Computed values

At the B3LYP-D4/C-PCM with no outer waters level, aqueous [Sr(H2O)9]²⁺ (tricapped trigonal prismatic, singlet) shows a shortest Sr–OH2 bond length of 2.649 angstrom and a longest Sr–water bond distance of 2.705 angstrom.